Simulation summary

vitreous SrTiO3, reaction Ti-O + HF → Ti-F + H-O of one molecule with one Ti-O bond, at one 1.8 Å bond picked as typical, with the attacked Ti bonded to 4 O, and the leaving O to 1 Ti and 4 Sr at angles of 83°, 86°, 106° and 120° to the bond by rev-vdW-DF2 on r2SCAN+rVV10 geometries (remark: the same calculation in r2SCAN+rVV10 missed its lab check on reaction energies; a learned potential made the glass; other bonds change too; the search is unsure in glasses with a metal; the molecule falls apart with no barrier; the attacked bond doesn't fully break) => E(product) − E(empty glass) − E(free molecule) -0.51 eV
amorphous SiBCN with 8% H (modelled as Si28B24N54C8H10), reaction Si-N + CH3OH → Si-OCH3 + H-N of one molecule with one Si-N bond, at one 1.78 Å bond picked as typical, with the attacked Si bonded to 4 N, and the leaving N to 3 Si at angles of 111° and 122° to the bond by r2SCAN+rVV10 (remark: this method missed its lab check on reaction energies; the glass is a bond-switching model; this glass's gap and easiest reactions may be those of defects) => E(product) − E(empty glass) − E(free molecule) 0.44 eV
(2×1) Si(100) with one hydrogen atom chemisorbed on each atom of the surface dimers, etch step (*Si)SiBr3 + Br2(g) → *SiBr + SiBr4(g) (Br2 breaking the last Si-Si back bond; once the site has reacted with 2 HBr), simulation cell of 1.18 nm² by r2SCAN+rVV10 (remark: not checked against measurements; may include the relief of strain in an etched pit) => net energy change from isolated reactants to isolated products -2.50 eV
elementary step HCHO* → CH2* + O* on PF3-covered Rh(111) with 3.0 preadsorbed PF3 per nm², in-plane cell area 1.01 nm² by r2SCAN+rVV10//rev-vdW-DF2 (remark: not checked against measurements; the slab's lower magnetic state isn't used) => reaction energy for separately adsorbed reactants and products -0.33 eV
reaction ZrF* + H* → Zr* + HF* on Si-terminated ZrSi2(021) (axes c < a < b) by optB88-vdW//rev-vdW-DF2 (remark: this method puts whole depositions too far uphill) => reaction energy for separately adsorbed reactants and products 2.54 eV
elementary step HCOOH(ad) → COOH(ad) + H(ad) on acac-modified Mo(110) (ligand density 2.3 nm⁻²), 1.75 nm² cell, acac: acetylacetonate by r2SCAN+rVV10//rev-vdW-DF2 (remark: not checked against measurements; the layer has a lower arrangement that the search missed) => reaction energy for separately adsorbed reactants and products -0.73 eV
SiO2 glass with six Si atoms per OH group (represented by Si36O75H6), reaction Si-O + CH3OH → Si-OCH3 + H-O of one molecule with one Si-O bond, representative scissile bond of 1.61 Å, attacked Si center 4-fold coordinated by O, departing O 2-fold by Si with a bond angle of 156° by r2SCAN+rVV10 (remark: this method missed its lab check on reaction energies; the glass is a bond-switching model) => E(product) − E(empty glass) − E(free molecule) 0.61 eV
ZnF2(110) with a single ZnF2 unit added, ligand transfer F* + SiCl4 → Cl* + SiFCl3, which hands Cl to the added Zn atom (originally bonded to 5 F), surface area of 1.65 nm² per cell by HSE06-D3(BJ)//r2SCAN+rVV10 (remark: not checked against measurements; the product has a lower form) => energy of reaction between the separated reactants and the separated products -0.69 eV, E_des(product) 0.77 eV